Zr3S2Se2Te2 (C2/m, monoclinic)
functional: r2SCAN+D3(BJ)
D(E) averaged from about 0.4 eV below to about 0.4 eV above E_F: 0.170 states/eV per atom
highest zone-center phonon frequency of the computed cell: 314.2 cm⁻¹

CaF2-type PtAl2
functional: HISS
D(E) averaged from about 0.4 eV below to about 0.4 eV above E_F: 0.336 states/eV per atom

NiCu4 (I4/m)
functional: BEEF-vdW
D(E) averaged from about 0.4 eV below to about 0.4 eV above E_F: 0.557 states/eV per atom

ordered YAs0.25Sb0.75 (Cmmm, orthorhombic)
functional: GGA-PBEsol
D(E) averaged from about 0.4 eV below to about 0.4 eV above E_F: 0.171 states/eV per atom
G_Hill: 40.81 GPa
polycrystalline Young's modulus (Hill): 102.4 GPa
ν_VRH: 0.254
isotropic aggregate V_P: 4.528 km s⁻¹
shear sound speed (polycrystalline): 2.600 km s⁻¹

Ti2FeCoAl8 (I4/mmm, tetragonal), same cell size and shape as Mn2FeCoAl8
functional: HISS
D(E) averaged from about 0.4 eV below to about 0.4 eV above E_F: 0.259 states/eV per atom
DOS spin polarization near E_F: 22.72 %
largest single-site spin moment (m_max): 1.442 Bohr magnetons

TiTa3Nb2N6 (R32, rhombohedral)
functional: r²SCAN
D(E) averaged from about 0.4 eV below to about 0.4 eV above E_F: 0.274 states/eV per atom

Ta6W4CuRh (I4/mmm, tetragonal)
functional: HISS
D(E) averaged from about 0.4 eV below to about 0.4 eV above E_F: 0.526 states/eV per atom
Ta3W2Cu–Ta3W2Rh mixing energy (P4/mmm endmembers as reference): -11.07 meV per atom

CoNiAs (P4/nmm, tetragonal)
functional: r2SCAN+rVV10
remark: doubtful: the average over energy may be far from the value at the Fermi level itself, and can even change the other way
D(E) averaged from about 0.4 eV below to about 0.4 eV above E_F: 0.519 states/eV per atom

YRu2GeSi (Fmm2, orthorhombic)
functional: AM05
D(E) averaged from about 0.4 eV below to about 0.4 eV above E_F: 0.534 states/eV per atom

Zr5TiO6 (P-6, hexagonal)
functional: GGA-PBEsol
D(E) averaged from about 0.4 eV below to about 0.4 eV above E_F: 0.158 states/eV per atom
G_Hill: 122.9 GPa
polycrystalline Young's modulus (Hill): 309.6 GPa
highest zone-center phonon frequency of the computed cell: 554.5 cm⁻¹
TiO–ZrO mixing energy (P-62m endmembers as reference): 21.46 meV per atom
ν_VRH: 0.260

AuAg2Zn (C2/m, monoclinic)
functional: LDA
D(E) averaged from about 0.4 eV below to about 0.4 eV above E_F: 0.274 states/eV per atom

Mg2CdIr9 (Imm2)
functional: GGA-PBEsol
D(E) averaged from about 0.4 eV below to about 0.4 eV above E_F: 0.600 states/eV per atom
G_Hill: 132.7 GPa
polycrystalline Young's modulus (Hill): 343.4 GPa
highest zone-center phonon frequency of the computed cell: 361.7 cm⁻¹
MgIr3–CdIr3 mixing energy (Imm2 endmembers as reference): -6.019 meV per atom
ν_VRH: 0.293